Calculated properties

We ran DFT-PBEsol on YAu2Cu3O6 (C2/m) (remark: doubtful) and found that its directional harmonic mean hole mass ⟨1/mh*⟩⁻¹ is 2.289 m_0.

We ran PET-OMAD-S (machine-learned potential) on Ag2ZnGeTe4 (I-42m) and found that its arithmetic mean of the Voigt and Reuss shear moduli is 16.99 GPa, its Hill Young's modulus EH is 45.51 GPa, its elastic modulus C11 is 61.58 GPa, its elastic modulus C12 is 38.50 GPa, its elastic modulus C13 is 40.92 GPa and its elastic modulus C33 is 62.43 GPa.